With r²SCAN on r²SCAN+rVV10 geometries, we obtain for a free-standing (001) slab of tetragonal (P42/nmc) ZrO₂ with 6 cation layers (indexed with a = 3.6 Å, b = 3.6 Å, c = 5.2 Å, coverage of 3 H₂O per 26 Å² on each surface) (remark: not checked against measurements) a parent-crystal ΔE vs. bulk monoclinic (P21/c) of 79.8 meV per cation. Calculations on a single gas-phase pair of neutral Fe and Os atoms (lowest state found, impact parameter b = 0, vs. Ecm) with scalar-relativistic PBE0 (remark: not checked against measurements) yield a closest-approach distance at 300 eV of 0.848 Å, a closest-approach distance at 1000 eV of 0.643 Å and a closest-approach distance at 3000 eV of 0.4668 Å. With RPBE-D3//r²SCAN+rVV10, we obtain for EtOH adsorbed on amorphous HfO2 with 6.7 OH per nm² (coverage 0.84 per nm², intact) (remark: not checked against measurements; one small patch, and a learned potential made the glass) an adsorption energy (negative if bound) of -0.94 eV. Calculations on Zn/O co-substituted wurtzite Al₀.₇₅Sc₀.₂₅N (8.33% of cation sites Zn, 8.33% of anion sites O) (unstressed, one Al₃₂Sc₁₂Zn₄N₄₄O₄ SQS, +P to −P along the lowest unconstrained path located, 48 f.u. switched) with r2SCAN meta-GGA (remark: not checked against measurements) yield a ferroelectric switching barrier of 79.0 meV per formula unit. Calculations on HfO₂ (polar orthorhombic, No. 29) doped with Nb on 3.12% of cation sites and N on 1.56% of anion sites (zero pressure, one Hf₃₁NbO₆₃N SQS) with DFT-LDA (remark: not checked against measurements) yield an a of 5.181 Å, a b-axis lattice parameter of 4.973 Å and a unit-cell edge c of 4.997 Å. Calculations on loss of one H atom from adsorbed SiHI to the surface, forming SiI* and H*, on Si-terminated NbSi₂(10-12) with rev-vdW-DF2 yield a Si-H bond length in the transition state (breaking bond) of 1.94 Å, a magnitude of the TS imaginary frequency with the slab atoms held fixed of 401 cm^-1, a Q_ads^TS (Bader, net) of -0.47 e and a ZPE correction to the forward barrier of -0.05 eV. With HSE06 hybrid DFT, we obtain for Ga-substituted m-phase Hf₀.₅Zr₀.₅O₂ (P21/c) with a Ga cation fraction of 12.5% and a compensating O-vacancy fraction of 3.12% (zero pressure, one Hf₁₄Zr₁₄Ga₄O₆₂ SQS) (remark: not checked against measurements) a shortest edge length of the pseudo-cubic unit cell of 5.118 Å, an intermediate pseudocubic lattice constant of 5.145 Å and a longest pseudocubic lattice parameter of 5.302 Å. Calculations on a Si atom (in ClSi; bonded to Cl, and to 4 Mo of the surface; one of 2 alike) of reacted Si2Cl6 (split into 2 × ClSi (on Mo) and 4 × Cl (on Mo)) on clean (110) surface of molybdenum (at a coverage of 0.89/nm²) with RPBE ΔSCF on r²SCAN+rVV10 geometries (remark: not checked against measurements; other products may be lower) yield a Si 2p3/2 binding energy shift with respect to Si bound to 3 Cl and another Si in gaseous Si₂Cl₆ (adsorbate-free surface's work function added) of -5.03 eV. Calculations on an O atom (bonded to 2 In and 2 Zn at 2.00 to 2.21 Å) in amorphous indium gallium zinc oxide with an atomic ratio of In:Ga:Zn = 5:1:3 (melt-quench model no. 4, without defects) with r²SCAN with semicore states (remark: such values missed their lab check; a learned potential made the glass) yield a ¹⁷O NMR quadrupolar coupling parameter C_Q of -3.13 MHz. Calculations on Si on the La site (Si_La) in hexagonal lanthanum(III) oxide (charge +1, atom: O with 5 La at 2.38 to 2.86 Å, 3.6 Å from the defect) with HSE06 ΔSCF on r²SCAN geometries (remark: such values missed their lab check) yield an O 1s BE shift referenced to the same crystallographic site in the pristine host of -0.21 eV and an O 1s core-level binding energy shift relative to the average over O sites in the perfect crystal of -0.47 eV. Calculations on O replacing one Ni atom in the topmost atomic layer of the Ni-terminated (100) surface of δ-Ni₂Si (axis convention b < a < c, O relaxes away from the substitutional site) with rev-vdW-DF2 yield a vertical position of O above the clean surface's outermost atoms of 0.47 Å, an off-site displacement of O of 2.08 Å, a shortest O–Si distance of 1.68 Å, a shortest O–Ni distance of 1.92 Å, a Bader charge on O of -1.25 e and a largest shift in a host atom's position of 0.31 Å. With PBEsol ΔSCF on r²SCAN+rVV10 geometries, we obtain for a Si atom (in SiH2; bonded to 2 H, and to 2 O of the surface) of reacted SiH2I2 (split into SiH2 (on O), I (on Zn) and I (on In)) on amorphous InGaZnO₄ bearing 6.9 OH groups per square nanometer (at a coverage of 0.86/nm²) (remark: not checked against measurements; one small patch, and a learned potential made the glass; the surface is metastable, as it has a lower form; other products may be lower) a chemical shift of the silicon 2p3/2 binding energy relative to Si with 2 H and 2 I neighbours in SiH₂I₂ vapour of -2.21 eV. Calculations on the reaction Ru(tmm)(CO)3 → Ru(tmm)(CO)2* + CO* (with further changes of bonds; Ru(tmm)(CO)3 = tricarbonyl(trimethylenemethane)ruthenium) on pristine C54-TiSi₂(001) (supercell area of 1.57 nm²) with RPBE//r²SCAN+rVV10 (remark: r2SCAN+rVV10 missed its lab check on barriers; a higher saddle may lie on the way; other bonds change too; the slab has a lower form) yield an activation energy Ea referenced to the adsorbed state of 0.40 eV and a transition-state energy relative to the separated reactants of -0.16 eV. Calculations on the reaction Al(C2H5)2* + TaF5* → Al(C2H5)2F* + TaF4* on Al-terminated Al3Ta(110) with harmonic transition-state theory on r²SCAN+rVV10//rev-vdW-DF2 (remark: the same calculation in rev-vdW-DF2 missed its lab check on barriers) yield a log10 of the site-normalized forward rate constant in s⁻¹ at unit coverages, 200 °C of 12.8, a log10 of the site-normalized forward rate constant in s⁻¹ at unit coverages, 300 °C of 12.6, a log10 of the site-normalized forward rate constant in s⁻¹ at unit coverages, 400 °C of 12.5 and a log10 of the site-normalized backward rate constant in s⁻¹ at unit coverages, 300 °C of 5.6. Calculations on the gas-phase reaction OsCp2 → OsCp + Cp with ωB97M(2)//PBE0-D3(BJ) (remark: not checked against measurements) yield a DH_298 (bond dissociation enthalpy) of 678.5 kJ mol⁻¹. Calculations on a Ga atom (neighbours O at 1.84, 1.88 and 1.88 Å; nearest metal Ga at 2.80 Å; 1.82 Å from the defect) with the most spin in its sphere at an O vacancy (charge +1; the missing O was bonded to 1 In and 2 Ga; nearest metals Ga at 1.8 Å, Ga at 2.0 Å, In at 2.1 Å, Ga at 3.6 Å and Ga at 3.6 Å) in a-InGaO (In:Ga = 1:5) with r2SCAN meta-GGA (remark: not checked against measurements; a learned potential made the glass; this method's Ga and In couplings were 30 to 70% too small in two measured radicals; the isotropic part lacks core polarization; this form is never the stable one in HSE06) yield a ⁶⁹Ga isotropic HFC constant of 1838 MHz, a principal value of A(⁶⁹Ga) with the smallest magnitude of 1774 MHz, a ⁶⁹Ga hyperfine coupling Ayy (intermediate-magnitude principal value) of 1776 MHz and a ⁶⁹Ga hyperfine tensor eigenvalue of greatest magnitude of 1965 MHz. Calculations on the Σ3 (55-4)/(-1-18)[1-10] asymmetric tilt grain boundary in bcc Ta with r2SCAN meta-GGA (remark: not checked against measurements) yield a work of separation relative to the crystal's relaxed free surfaces of 5.09 J m-2 and a single-crystal cleavage work parallel to the boundary planes of 5.79 J m-2. Calculations on the gas-phase reaction Nb(OtBu)5 → Nb(OtBu)4 + OtBu with PBE0-D3(BJ) (remark: not checked against measurements) yield a DH_298 (bond dissociation enthalpy) of 338.5 kJ mol⁻¹ and a ΔrS(298 K, 1 bar) of 203 J/(mol K). Calculations on the perovskite phase of LaInO₃ (Pnma, cell relaxed at zero pressure, pseudocubic frame with a ≤ b ≤ c) with r²SCAN+rVV10 yield a lattice constant a of 4.110 Å, a unit cell parameter b of 4.121 Å, a cell parameter along the c axis of 4.121 Å and a V/Z of 69.76 Å³. With r2SCAN meta-GGA, we obtain for S substituting for Al at the coincidence interface of RhAl(110) with O-terminated α-quartz SiO2(0001) (substituting for Al 0.5 Å from the interface plane, one solute atom per 1.25 nm², matched at 10:6 surface cells, rotated by 0°, SiO2 strained by 0.9% and -1.1%) (remark: not checked against measurements; an idealized interface, with no sites tried inside the SiO2; the partner has distorted; a lower structure may exist) an E_seg vs. substitutional solute in bulk RhAl (E_seg < 0: segregation favored) of -1.52 eV. Calculations on H₃O⁺-mediated hydrolysis of the Si–O bond of SiF₃-OH in water (explicit solvation by 3 further H2O, 1 mol dm⁻³ etchant, by an associative mechanism) with r²SCAN-D4/SMD//B3LYP-D4 (remark: this method missed its lab check; probably too high, as the hydronium must stay beside the bond) yield a Gibbs free energy of activation ΔG‡ at 25 °C for the greatest climb from the reactants or any previously reached minimum of 60.7 kJ mol⁻¹ and a log10 of the Eyring rate constant per bond (s⁻¹) at 25 °C and 1 M etchant of 2.2. With ωB97M-V//ωB97X-D3(BJ), we obtain for the gas-phase dissociation Si(iBu)F2⁻ → Si(iBu)F + F⁻ (remark: not checked against measurements) a reaction energy for dissociation at 0 K of 3.48 eV. With ωB97M(2)//PBE0-D3(BJ), we obtain for the gas-phase reaction GaMeF2 → GaMeF + F (remark: not checked against measurements) a DH_298 (bond dissociation enthalpy) of 535.2 kJ mol⁻¹. Calculations on a near-interface N dangling bond back-bonded to two Si for Si₄O₅N₂ on Si(001) (distance from interface 2 into the amorphous Si₄O₅N₂: 3.7 Å) with r2SCAN meta-GGA (remark: one site in one model; shallow levels aren't counted) yield an equilibrium charge state for any Fermi level position in the Si gap of -1 e.